DFT results

We ran HSE06 hybrid DFT on an O vacancy in the interface region of SiO2 on relaxed Si0.25Ge0.75(001) (1.5 Å into the amorphous SiO2 from interface 1, at a site bonded to 2 Si) (remark: one site in one model; one charge is only metastable; not converged with the cell's size; this method missed its lab check) and found that its vertical level above valence band of Si0.25Ge0.75 (charge +2 to +1) is -0.01 eV, its relaxation energy after the vertical transition (charge +2 to +1) is 0.44 eV and its mass-weighted displacement ΔQ between the charge states (+2/+1) is 3.5 amu^½ Å.